Simulation summary

tetragonal barium copper aluminum silicide (Ba<sub>2</sub>CuAl<sub>4</sub>Si<sub>3</sub>) (space group P-4m2) by r2SCAN -> mean Bader charge (Ba) 1.16 e, mean Bader charge (Cu) -1.13 e, mean Bader charge (Al) 1.29 e, mean Bader charge (Si) -2.13 e